Simulation summary

Si-terminated IrSi(011) with one Si atom in the surface plane replaced by Pd, c > a > b cell setting by rev-vdW-DF2 (remark: this method missed its lab check on pure metals; reference state: a whole plane shifted sideways, so it may depend on the slab's size) -> energy of the impurity at this site relative to the same kind of site 4.5 Å deep (negative means more stable here) -1.11 eV
hexagonal CdSe in P6_3mc, No. 186, Al on Cd's site at the I2 stacking fault on (0001), charge state +1 by r2SCAN (VASP) (remark: not checked against measurements; uncertain by about 0.01 eV from the potential step across the fault) -> dopant segregation energy at the site closest to the fault plane, taken from the side of the polar fault with the lower dopant energy, negative values meaning segregation is favored 0.023 eV, dopant segregation energy at the most favorable site near the fault, taken from the side of the polar fault with the lower dopant energy, negative values meaning segregation is favored -0.004 eV
cubic AlRu in Pm-3m, No. 221, Ta on Ru's site at the antiphase boundary on (110), fault vector 1/2[1-11], slid laterally off the ideal configuration by PBEsol on r2SCAN geometries (remark: not checked against measurements; the reference site may not be converged) -> segregation energy at the site closest to the fault plane (negative = bound) -0.140 eV, segregation energy on the site near the fault that is lowest in r2SCAN but not in this method, negative if bound -0.040 eV
cubic Pt in Fm-3m, No. 225, Re on Pt's site at the coherent twin boundary on (111) by DFT (r2SCAN) (remark: not checked against measurements; the reference site may not be converged) -> segregation energy at the site closest to the fault plane (negative = bound) -0.071 eV